Computed values

When orthorhombic ScMoB2 (Pmc2_1) is calculated with r²SCAN, the mean Bader atomic volume of scandium is 9.4 Å³, the mean Bader atomic volume of molybdenum is 15.8 Å³ and the mean Bader atomic volume of boron is 10.3 Å³.